{"formula": "InSe", "sg": "C2/m", "experimental value": "InSe (layered): smallest direct gap 1.42 eV (optical); InSe (phase not stated): band gap 1.2 eV", "xc": "HSE06", "computed direct gap E_g^dir [eV]": 1.82, "bandgap calculated with spin–orbit coupling (SOC) [eV]": 1.75}
{"formula": "Mg11Al6Ti6O32", "sg": "R32", "xc": "HSE06", "computed direct gap E_g^dir [eV]": 5.27, "ρ [g/cm³]": 3.59, "decomposition energy (negative if stable) [meV atom⁻¹]": 25}
{"formula": "KGaTe2", "sg": "I4/mcm", "xc": "HSE06", "computed direct gap E_g^dir [eV]": 1.73, "bandgap calculated with spin–orbit coupling (SOC) [eV]": 1.29, "ρ [g/cm³]": 4.60, "decomposition energy (negative if stable) [meV atom⁻¹]": 9}
{"formula": "Cd5(SH)S4Cl", "sg": "Pmn21", "xc": "HSE06+D3", "computed direct gap E_g^dir [eV]": 2.24, "ρ [g/cm³]": 4.64, "decomposition energy (negative if stable) [meV atom⁻¹]": 7}